DFT results

yttrium bismuth oxide (Y<sub>2</sub>BiO<sub>2</sub>) [I4/mmm], Ta<sub>Bi</sub> defect, site fraction 1/5 by DFT-r2SCAN → average distance from the dopant site to its 20 nearest neighbors 3.697 Å, volume change per atom 3.607 %
lanthanum bismuth oxide (La<sub>2</sub>BiO<sub>2</sub>) [I4/mmm], Hf<sub>Bi</sub> defect, 20% Hf-doped by DFT-r2SCAN → average distance from the dopant site to its 20 nearest neighbors 3.889 Å, volume change per atom 5.528 %